Computed values

Pd4Ru3 in C2/m, monoclinic
functional: PET-MAD-S 1.6 (machine-learned potential)
bulk modulus: 204 GPa